DFT results

PBEsol run on GeAsSe, gallium dopant on a germanium site (Ga_Ge) (site 1 of 2) in a sheet, dopant: Ga, 12.5% finished: work function φ = 5.6 eV
PBE run on tetragonal PbSiGe2 [P-4m2], gallium dopant on a lead site (Ga_Pb), dopant: Ga, 12.5% finished: lattice constant a = 4.174 angstrom, unit-cell edge length c = 6.077 angstrom, doped-site bond distance d_avg, averaged over the 4 nearest neighbours = 2.501 angstrom, change in cell volume per atom = -2.105 %
PBE+D3 run on AuCuSn2, (10-10)-oriented slab, roughly 8 Å in thickness, outermost Sn sites occupied by Sb finished: DOS within ~0.2 eV of EF = 0.445 states/eV per atom
PBE run on rhombohedral TlBiSe2 (thallium bismuth selenide) [R-3m], neutral thallium vacancy (V_Tl), 28-atom simulation cell finished: calculated maximum gap around the Fermi energy = 0.284 eV, calculated HOMO-LUMO energy gap ΔEHL = 0.000 eV